crystal & case & theory & remark & enthalpy at 298 K relative to the separated reactants [kJ/mol] \\
\hline
post-reactive complex in the gas-phase reaction of Rh(CH2CHCH2)(CO)2 with CH3SH to give Rh(CH3S)(CO)2 and CH3CHCH2 & singlet & r2SCAN-D4//ωB97X-D3(BJ) & not checked against measurements & -66.9 \\
reactant complex of the gas-phase ligand exchange MoO2I2 + Al(N(CH3)2)3 → MoO2(N(CH3)2)I + Al(N(CH3)2)2I & singlet & r2SCAN-D4//ωB97X-D3(BJ) & not checked against measurements & -120.8 \\
reactant complex of the gas-phase oxidative addition TaHCp2 + N2H4 → TaH(NH2)2Cp2 & triplet & PW6B95-D3(BJ)//ωB97X-D3(BJ) & not checked against measurements; strong spin-orbit coupling is left out & -20.3 \\
intermediate of the gas-phase ligand exchange Ti(CH3)2Cp2 + AlH3 → TiH(CH3)2Cp + AlH2Cp & singlet, with both the old and the new bonds & r2SCAN-D4//ωB97X-D3(BJ) & not checked against measurements & -17.9 \\
product complex (PC) for the ligand exchange MoH(O)2Cl(g) + SiH4(g) → MoH2(O)2(g) + SiH3Cl(g) & singlet & PW6B95-D3(BJ)//ωB97X-D3(BJ) & not checked against measurements & 30.8 \\
the product complex of the gas-phase protolysis NbF5 + HBr → NbBrF4 + HF & singlet & r2SCAN-D4//ωB97X-D3(BJ) & not checked against measurements & 0.5 \\
product complex (PC) for the ligand exchange MoI4(g) + Zn(C2H5)2(g) → Mo(C2H5)I3(g) + Zn(C2H5)I(g) & triplet & PBE0-D3(BJ)//ωB97X-D3(BJ) & not checked against measurements & -136.5 \\
the reactant complex of the gas-phase protolysis Ni(EtCp)2 + HCOOH → Ni(EtCp)(HCOO) + EtCpH & triplet; EtCpH: 1-ethylcyclopentadiene & ωB97M-V//ωB97X-D3(BJ) & not checked against measurements & -26.6 \\